## LiYS2 [R-3m, No. 166]
PBEsol on HSE06 bands+SOC results
directionally averaged electron mobility at 300 K: 60.22 cm2/V·s
μ_e,ab (300 K): 63.71 cm2/V·s
electron mobility along the c axis at 300 K: 53.25 cm2/V·s

## Hf2ZrTi3N6 [C2/m]
r²SCAN results
cell volume per atom: 10.7 Å³ per atom